Calculated properties

| compound | system | theory | remark | result |
|---|---|---|---|---|
| gaseous SiFBr3 | name: tribromofluorosilane | binary-encounter-Bethe (BEB) theory on Hartree-Fock orbitals with an ωB97M-V threshold | this method missed its lab check | maximum total ionisation cross section by electron impact 14.0 Å² |
| fluorinated MgO(111), with 13.1 bridging F per nm², after adsorbing 4.4 HF per nm² | 0.92 nm² cell | HSE06//r2SCAN+rVV10 | a rebuilt layer, which a real surface needn't reach | highest occupied state of the slab's upper half relative to the vacuum level -7.85 eV; LUMO level of the upper half of the slab relative to vacuum -1.42 eV |